Calculated properties

## hafnium zirconium titanium sulfide Hf2ZrTiS8 (No. 156), V_S^{0} center (site 6 of 8), vs. pure elements, 36 atoms/cell
r2SCAN+D3(BJ)-ATM results
defect formation energy: 1.78 eV